Computed values

orthorhombic Pd13Pt3 [Amm2, no. 38] by r²SCAN → μ_0M_s 0.32 T, Fermi-level spin polarization -50 %
cubic Cs9Tl4O3 [I23, no. 197] by r²SCAN → μ_0M_s 0.019 T, Fermi-level spin polarization 100 %
CaNbO3 [R-3c] by r²SCAN → μ_0M_s 0.032 T, Fermi-level spin polarization 9 %
RbGeVTe3 [P21/m] by r²SCAN+rVV10 → μ_0M_s 0.12 T
tetragonal Ni6Zn2N [P4/mmm, no. 123] by r²SCAN → μ_0M_s 0.16 T, Fermi-level spin polarization 6 %
monoclinic FeNiPd [C2/m, no. 12] by r²SCAN → μ_0M_s 1.25 T, Fermi-level spin polarization -56 %
Cu3BrF4 [C2/c] by r²SCAN → μ_0M_s 0.21 T, Fermi-level spin polarization -100 %
rhombohedral Cs3Zn2CoF9 [R-3m, no. 166] by r²SCAN+U → μ_0M_s 0.14 T